{"compound": "In₄Au₃P₇", "space_group": "R3m", "method": "PET-MAD-S 1.6 (machine-learned potential)", "frequency of the lowest Γ-point optical mode (negative values denote imaginary frequencies) [cm-1]": 19.35}
{"compound": "Hg₂SSe", "space_group": "R3̄m", "method": "PBE", "frequency of the lowest Γ-point optical mode (negative values denote imaginary frequencies) [cm-1]": -109.7}
{"compound": "YAlN₂", "space_group": "P4/mmm", "system": "in the ScAlN₂ lattice", "method": "PBEsol", "frequency of the lowest Γ-point optical mode (negative values denote imaginary frequencies) [cm-1]": -389.4}
{"compound": "wurtzite beryllium telluride", "observed": "BeTe (F-43m): refractive index 2.65 (at 589 nm); BeTe (zinc blende, F-43m): electronic permittivity 7 (298 K, infrared reflection)", "method": "PBEsol", "frequency of the lowest Γ-point optical mode (negative values denote imaginary frequencies) [cm-1]": 65.63, "⟨ε∞⟩": 7.493, "static refractive index n(0) averaged over directions": 2.737, "signed birefringence (nε − nω)": 0.040}
{"compound": "BaFI", "space_group": "F4̄3m", "method": "PBEsol", "frequency of the lowest Γ-point optical mode (negative values denote imaginary frequencies) [cm-1]": -66.23}
{"compound": "LaAlO3", "space_group": "P3m1", "observed": "LaAlO3 (phase not stated): electronic permittivity 4, refractive index 4.98 (at 299792 nm, at 1 THz)", "method": "PBEsol", "frequency of the lowest Γ-point optical mode (negative values denote imaginary frequencies) [cm-1]": 109.8, "⟨ε∞⟩": 4.673, "static refractive index n(0) averaged over directions": 2.162, "signed birefringence (nε − nω)": -0.110}
{"compound": "Li₃Ge", "space_group": "Fm3̄m", "method": "MACE-MPA-0 (machine-learned potential)", "frequency of the lowest Γ-point optical mode (negative values denote imaginary frequencies) [cm-1]": 221.8}
{"compound": "InBSbAs", "space_group": "P3m1", "method": "PET-OMat-S (machine-learned potential)", "frequency of the lowest Γ-point optical mode (negative values denote imaginary frequencies) [cm-1]": 25.73}